Calculated properties

LaNbO3(TeO3) (space group P-1), n-type carriers / HSE06 + spin-orbit coupling (remark: The electrons are so heavy that they may hop rather than move in bands, which the calculation assumes) / Seebeck coefficient α for a doping density of 1e+18/cm³ at 600 K -756 μV K⁻¹ / Seebeck coefficient α for a doping density of 1e+19/cm³ at 600 K -558 μV K⁻¹ / Seebeck coefficient α for a doping density of 1e+20/cm³ at 600 K -359 μV K⁻¹ / Seebeck coefficient α for a doping density of 1e+21/cm³ at 600 K -160 μV K⁻¹
BaTi4(PO4)6 (space group R-3), electrons / r2SCAN + spin-orbit coupling (remark: The electrons are so heavy that they may hop rather than move in bands, which the calculation assumes) / Seebeck coefficient α for a doping density of 1e+18/cm³ at 600 K -842 μV K⁻¹ / Seebeck coefficient α for a doping density of 1e+19/cm³ at 600 K -643 μV K⁻¹ / Seebeck coefficient α for a doping density of 1e+20/cm³ at 600 K -445 μV K⁻¹ / Seebeck coefficient α for a doping density of 1e+21/cm³ at 600 K -248 μV K⁻¹
Ga7S10 (space group R32), free holes / r2SCAN + spin-orbit coupling (remark: The holes are so heavy that they may hop rather than move in bands, which the calculation assumes) / Seebeck coefficient α for a doping density of 1e+18/cm³ at 600 K 767 μV K⁻¹ / Seebeck coefficient α for a doping density of 1e+19/cm³ at 600 K 568 μV K⁻¹ / Seebeck coefficient α for a doping density of 1e+20/cm³ at 600 K 370 μV K⁻¹ / Seebeck coefficient α for a doping density of 1e+21/cm³ at 600 K 174 μV K⁻¹
FeGa3 (space group P42/mnm), holes / HSE06 + spin-orbit coupling / Seebeck coefficient α for a doping density of 1e+18/cm³ at 600 K 684 μV K⁻¹ / Seebeck coefficient α for a doping density of 1e+19/cm³ at 600 K 487 μV K⁻¹ / Seebeck coefficient α for a doping density of 1e+20/cm³ at 600 K 292 μV K⁻¹ / Seebeck coefficient α for a doping density of 1e+21/cm³ at 600 K 119 μV K⁻¹
K2Cd(N3)4 (space group C2/m), free holes / HSE06 + spin-orbit coupling / Seebeck coefficient α for a doping density of 1e+18/cm³ at 600 K 768 μV K⁻¹ / Seebeck coefficient α for a doping density of 1e+19/cm³ at 600 K 570 μV K⁻¹ / Seebeck coefficient α for a doping density of 1e+20/cm³ at 600 K 372 μV K⁻¹ / Seebeck coefficient α for a doping density of 1e+21/cm³ at 600 K 178 μV K⁻¹
Ba5Si8O21 (space group C2/c), holes / DFT-HSE06 (remark: The holes are so heavy that they may hop rather than move in bands, which the calculation assumes) / Seebeck coefficient α for a doping density of 1e+18/cm³ at 600 K 771 μV K⁻¹ / Seebeck coefficient α for a doping density of 1e+19/cm³ at 600 K 573 μV K⁻¹ / Seebeck coefficient α for a doping density of 1e+20/cm³ at 600 K 375 μV K⁻¹ / Seebeck coefficient α for a doping density of 1e+21/cm³ at 600 K 185 μV K⁻¹
B8 magnesium telluride, n-type carriers / HSE06 + spin-orbit coupling / Seebeck coefficient α for a doping density of 1e+18/cm³ at 600 K -480 μV K⁻¹ / Seebeck coefficient α for a doping density of 1e+19/cm³ at 600 K -285 μV K⁻¹ / Seebeck coefficient α for a doping density of 1e+20/cm³ at 600 K -114 μV K⁻¹
IrBiP (space group P21/c), free holes / HSE06 + spin-orbit coupling / Seebeck coefficient α for a doping density of 1e+18/cm³ at 600 K 270 μV K⁻¹ / Seebeck coefficient α for a doping density of 1e+19/cm³ at 600 K 401 μV K⁻¹ / Seebeck coefficient α for a doping density of 1e+20/cm³ at 600 K 219 μV K⁻¹ / Seebeck coefficient α for a doping density of 1e+21/cm³ at 600 K 72 μV K⁻¹